Simulation summary

compound & symmetry & case & functional & remark & result \\
\hline
AlMe2Cl adsorbed on bare amorphous InGaZnO4 & - & coverage 0.86 per nm², intact & RPBE-D3//r²SCAN+rVV10 & not checked against measurements; one small patch, and a learned potential made the glass; at best metastable, as a reacted form is lower in r2SCAN+rVV10 & adsorption energy relative to half a free dimethylaluminum chloride molecule, [AlMe2Cl]2 -1.96 eV \\
hydroxylated (0001) surface of α-Al$_{2}$O$_{3}$ with a bridging OH density of 15.3 nm⁻² & - & reaction O-H* + MoOCl4 → O-MoOCl3* + HCl (first ligand exchange), 1.37 nm² cell & r²SCAN+rVV10 & - & zero-point correction to the activation barrier (from an intermediate) -0.09 eV; ZPE correction to the transition state energy, referenced to the separated reactants -0.14 eV; zero-point vibrational contribution to ΔE$_{ads}$ in the pre-reaction state -0.02 eV; ZPE correction to the reaction energy, separated reactants → separated products -0.15 eV \\
fluorinated ($\bar{1}$11)-oriented slab of monoclinic HfO$_{2}$ with 18.3 × 10¹⁴ fluorine atoms per cm² & - & ligand transfer F* + BCl3 → Cl* + BFCl2, which hands Cl to a top Hf atom (originally bonded to 5 F and 3 O; already with 1 Cl in place of as many F), 1.31 nm² cell & transition-state theory on HSE06-D3(BJ)//r²SCAN+rVV10 & r2SCAN+rVV10 missed its lab check on barriers; a lower path may exist; a surface atom is also pulled from its site; the starting surface has a lower form; the surface is metastable, as it has a lower form & log10 of the pseudo-first-order rate constant in s⁻¹ per free site, from the gas at 1 Torr and 150 °C -4.6; log10 of the pseudo-first-order rate constant in s⁻¹ per free site, from the gas at 1 Torr and 250 °C -3.5; log10 of the pseudo-first-order rate constant in s⁻¹ per free site, from the gas at 1 Torr and 350 °C -2.7; log10 k$_{ads}$→TS (s⁻¹) at 150 °C, adsorbed state as reactant 0.8; log10 k$_{ads}$→TS (s⁻¹) at 250 °C, adsorbed state as reactant 2.9; log10 k$_{ads}$→TS (s⁻¹) at 350 °C, adsorbed state as reactant 4.3 \\
wurtzite GaN & P63mc & interstitial Au, net spin 0 μB at charge +1 and 1 μB at charge 0, in a metastable form at charge +1 & r2SCAN meta-GGA & one vibration describes it poorly; such values missed their lab check & Huang–Rhys factor for lattice relaxation after the charge-state change 0 → +1, evaluated in charge state +1 51; ħΩ (charge +1, +1/0 configuration coordinate) 14 meV; ħΩ (charge 0, +1/0 configuration coordinate) 20 meV; emission FWHM at 0 K for hole capture in charge state 0 0.34 eV \\
bond scission of adsorbed CH$_{3}$C(O)CHC(O)CH$_{2}$O that gives CH$_{3}$C(O)CHC(CH$_{2}$)O* and O* on copper (111) & - & - & optB88-vdW//rev-vdW-DF2 & not checked against measurements & ΔE$_{rxn}$ (species adsorbed separately) 0.17 eV \\
reaction Al(Me-amd)(CH3)2* → Al(Me-amd)(CH3)* + CH3* on Co(0001) & - & Me-amd: N,N'-dimethylacetamidinate & r²SCAN+rVV10//rev-vdW-DF2 & this method puts whole depositions too far uphill & ΔE$_{rxn}$ (species adsorbed separately) -0.47 eV \\
pristine AlN(10$\bar{1}$0) & - & Si atom (in SiH3; bonded to 3 H, and to N of the surface) of reacted SiH4 (split into SiH3 (on N) and H (on Al)), coverage 1.08 per nm² & HSE06 ΔSCF on r²SCAN+rVV10 geometries & its lab check passed, but had no case like this; other products may be lower & silicon 2p3/2 ionisation energy referred to the adsorbate-free surface's vacuum level after calibration against a single measured line 106.33 eV \\
SiH$_{3}$Cl on the Si-terminated (110) surface of Mo$_{5}$Si$_{3}$ & - & - & optB88-vdW//rev-vdW-DF2 & the same calculation in rev-vdW-DF2 missed its lab check on binding energies & Gibbs adsorption energy within the harmonic approximation at 200 °C and 10 Pa 0.01 eV; Gibbs adsorption energy within the harmonic approximation at 300 °C and 10 Pa 0.25 eV; Gibbs adsorption energy within the harmonic approximation at 400 °C and 10 Pa 0.50 eV \\
gas-phase reaction CFCl3 → CFCl2 + Cl & - & - & ωB97M-V//PBE0-D3(BJ) & - & bond-breaking enthalpy at 298 K 317.2 kJ mol⁻¹; G(products) − G(reactants) at 298 K and 1 bar 271 kJ mol⁻¹; G(products) − G(reactants) at 500 K and 1 bar 240 kJ mol⁻¹; G(products) − G(reactants) at 700 K and 1 bar 209 kJ mol⁻¹ \\
α-quartz SiO$_{2}$ & P3$_{2}$21 & F$_{\mathrm{i}}$-F$_{\mathrm{O}}$ associate, in its lowest form at each charge & HSE06 hybrid DFT & not checked against measurements & relaxation volume in charge state 0 33.2 Å^3; dE_f/dε for biaxial strain in the (001) plane, tension positive, q = 0 -129 meV/%; dE_f/dε for uniaxial stress ∥ [100] (ε > 0 in tension, q = 0, min. over orientations) -86 meV/%; strain derivative of the defect formation energy for uniaxial stress along [100] (tensile strain positive), charge state 0, maximum over defect orientations -33 meV/% \\
interstitial N$_{2}$ in amorphous Ga-Zn-O (Ga:Zn = 1:5) & - & at a site beside a void where it rests at charge 0 as an N2 molecule, with N bonded to Zn at 2.43 Å, and N bonded to no metal, Fermi level at the conduction band minimum, against N2 gas & HSE06 (relaxed in HSE06) & a learned potential made the glass; not checked against measurements; without dispersion; one site in one model & defect formation energy E^f[X^q] for q = 0 1.46 eV \\
4L MoS$_{2}$ (AbA/BcB/CbC/AcA) & - & sites lettered from the bottom, anions in capitals & HSE06-D3(BJ) on r²SCAN+rVV10 geometries & not checked against measurements & potential step ΔV (upper minus lower vacuum) 0.0 mV; out-of-plane 2D polarisation (positive upwards) 0.000 pC/m \\
Si(111) whose top-layer Si atoms each carry one H & - & etch step (*Si)3Si• + HF(g) → (*Si)3SiF + H(g) (the dangling bond taking F from HF), 1.15 nm² cell & rev-vdW-DF2//r²SCAN+rVV10 & not checked against measurements & ΔE$_{ads}$ before reaction (negative if bound) -0.17 eV; reaction energy from the separated reactants to the separated products 0.29 eV \\
Ni3Pb2S2 & R-3m & r2SCAN structure & r2SCAN meta-GGA & - & areal ballistic conductance for transport normal to the (0001) plane 0.195 ×10¹⁵ S/m²; areal ballistic conductance for transport normal to the (10$\bar{1}$0) plane 0.232 ×10¹⁵ S/m²; areal ballistic conductance for transport normal to the (11$\bar{2}$0) plane 0.230 ×10¹⁵ S/m²; areal ballistic conductance for transport normal to the (10$\bar{1}$1) plane 0.228 ×10¹⁵ S/m² \\
gaseous chd & - & 10 Pa in 100 Pa of N2, chd: 1,3-cyclohexadiene & unimolecular rate theory on r²SCAN-D4//PBE0-D3(BJ) & the same calculation in ωB97M-V missed its lab check on main-group rates; faster routes may be missing & log10(k$_{max}$ / s⁻¹) for total one-step unimolecular decomposition at 100 °C, with k$_{max}$ an upper bound -23.2; log10(k$_{max}$ / s⁻¹) for total one-step unimolecular decomposition at 200 °C, with k$_{max}$ an upper bound -14.8; log10(k$_{max}$ / s⁻¹) for total one-step unimolecular decomposition at 300 °C, with k$_{max}$ an upper bound -9.3; log10(k$_{max}$ / s⁻¹) for total one-step unimolecular decomposition at 400 °C, with k$_{max}$ an upper bound -5.4; temperature for an upper-limit total one-step unimolecular decomposition rate of 0.01 s⁻¹ 520 °C \\
amorphous oxide with a metal composition of In:Ga:Zn = 2:1:2 & - & O atom (neighbours Zn at 1.97 Å (which has 4 O), In at 2.11 Å (6 O), In at 2.22 Å (5 O), In at 2.34 Å (6 O); 2.72 Å from the defect) at an O vacancy holding one H (charge +1; as H on metal; the missing O was bonded to 2 In and 2 Zn; nearest metals Zn at 1.8 Å, Zn at 1.9 Å, In at 2.2 Å, In at 2.6 Å and Ga at 3.4 Å) & r2SCAN meta-GGA & not checked against measurements; a learned potential made the glass; without the cell's charged background, about 0.2 eV higher per unit of positive charge; with the core hole its sign may differ & initial-state O 1s core-level shift (CLS) from the mean O binding energy in the defect-free film 0.54 eV; change in the atom's initial-state O 1s binding energy on introducing the defect 0.34 eV \\